[DFT-PBEsol] RbLiWO4 (rubidium lithium tungsten oxide) (I-4, no. 82): static dielectric constant = 5.6
[SCAN] Cd-La-Y-Al compound CdLaYAl (F-43m, no. 216): density of states within about 0.2 eV of the Fermi level = 0.740 states/eV per atom, mean Fermi velocity = 3.473 10⁵ m/s